Computed values

According to DFT (PBEsol), a Mg_Ni center in barium nickelate (space group P6_3mc) (substituted fraction x = 1/6) has a cell parameter a of 5.581 angstrom, a lattice constant c of 4.852 angstrom, a doped-site bond distance d_avg, averaged over the 6 nearest neighbours of 2.058 angstrom and a change in cell volume per atom of 1.015 %.